Calculated properties

[DFT-r2SCAN] NbMn12 (I-4m2): N_4d(EF) of Nb in states/(eV·Nb atom) = 0.81, N_3d(EF) of Mn in states/(eV·Mn atom) = 0.26
[DFT-r2SCAN] Ag2Au2Bi (C2/m): ε′(633 nm) = -14, imaginary part of the dielectric function at 633 nm = 23